DFT results

Calculations on Sr2PtAuAl12 (I4/mmm) with AM05 yield a heat of formation of -0.35 eV per atom.

Calculations on Ti₄RuRh (P4/mmm, No. 123) with OFR2 yield a heat of formation of -0.58 eV per atom.

With G0W0+BSE, we obtain for Mg₂Ti₂Ir₂InAl (P-4m2, No. 115) (-0.5% (001) biaxial strain) a median optical excitation energy of 2.677 eV.

With MEAM (force field), we obtain for MnCo2Ni5 (Cmmm) a lowest Γ-point phonon frequency excluding acoustic modes (imaginary reported as negative) of 148.2 cm⁻¹.

With DFT-PBEsol, we obtain for Na4KI5 (R-3m) (on the lattice of Na4AgI5) a me* of 0.26 m₀.

Calculations on Sc₄RhCu₂Al (R-3m, No. 166) with PET-OMat-S (machine-learned potential) yield a volume of 17.8 Å3/atom.

Calculations on MgCd₂Zn₂O₅ (P1, No. 1) (-3% (001) biaxial strain) with DFT-r2SCAN yield an a-axis lattice constant of 3.246 Å, a lattice parameter b of 4.894 Å, a length of lattice vector c of 8.822 Å, a volumetric mass density of 5.753 g/cm3, an average nearest-neighbor distance ⟨dNN⟩ of 2.001 Å and a distance from zinc to the closest atom in its first coordination shell of 1.940 Å.

With DFT (LDA), we obtain for ZnSn₂O₃ (P4mm, No. 99) a me* of 0.87 m₀.

Calculations on W₄NiGaS₈ (F-43m, No. 216) with TM (remark: doubtful: it includes the strain energy of another functional's geometry) yield a heat of formation of -0.62 eV per atom.

With DFT-PBEsol, we obtain for C4H10 (P21/c) (at 2 GPa) a hole effective mass (harmonic mean over directions) of 4.129 m₀.

With DFT (LDA), we obtain for HfTa₂SiC₄ (P3m1, No. 156) a calculated electronic band gap of 0.00 eV.

Calculations on In5Ga2PSb6 (R3m) (+2% biaxial strain in the (0001) plane) with DFT-r2SCAN yield a (0001) out-of-plane strain of -1.055 %.